Simulation summary

[HSE12] rhombohedral cesium osmium fluoride CsOsF6 (space group R-3m, no. 166) (remark: without LO-TO splitting): highest Γ-point phonon frequency = 703 cm^-1
[OFR2] tetragonal Co-Pt-Ni-Al compound Co2Pt2NiAl (space group P4mm, no. 99): formation energy from the elements = -0.24 eV/atom
[PBEsol] rhombohedral Mg6BeSe3Te4 (space group R3m, no. 160): G_VRH = 14.02 GPa, Hill-averaged Young's modulus = 37.90 GPa, c11 = 64.05 GPa, c12 = 31.02 GPa, c13 = 29.08 GPa
[r2SCAN+rVV10] trigonal strontium calcium oxide SrCa2O3 (space group P-3m1, no. 164): cell volume per atom = 14.7 Å3/atom